First-principles data

cesium uranium plutonium telluride (Cs2U2PuTe6) (space group C2/m, #12)
functional: r²SCAN+rVV10
shortest U–Te bond length: 3.11 Å
shortest Pu–Te bond length: 3.14 Å
shortest Cs–Te bond length: 3.80 Å

ZrRhIn (space group Pnma)
functional: r2SCAN
shortest Zr–Rh bond length: 2.56 Å
shortest Rh–In bond length: 2.66 Å

MnCuAu2 (space group I4/mmm)
functional: r2SCAN
shortest Cu–Au bond length: 2.74 Å
shortest Mn–Au bond length: 2.74 Å

Zr2PbC (space group P63/mmc)
functional: r2SCAN
shortest Zr–C bond length: 2.32 Å
shortest Zr–Pb bond length: 3.18 Å